r²SCAN+rVV10 gives In2CaSbAs(10-10) surface in No. 164 a surface energy of 0.68 J m⁻².
r²SCAN+rVV10 gives GaSi4As(11-21) surface in No. 186 (remark: may be polar) a surface energy of 1.43 J m⁻².
DFT-r2SCAN predicts that AlV2C MAX phase(10-11) surface in No. 194 has a surface energy of 2.53 J m⁻².
DFT-r2SCAN gives AlAgSi2AsP3(10-1) surface in No. 1 a surface energy of 0.82 J m⁻².